Calculated properties

1. NaLuPoTe in R3m, no. 160, superlattice with 1/1 periodicity: PET-MAD-S 1.6 (machine-learned potential) incompressibility 31 GPa
2. Ca6SeSTe4 in C2/m, no. 12, cell parameters taken from Sr6SeSTe4: DFT-r2SCAN (remark: without LO-TO splitting) highest phonon wavenumber at q = 0 (without LO–TO splitting) 209 cm^-1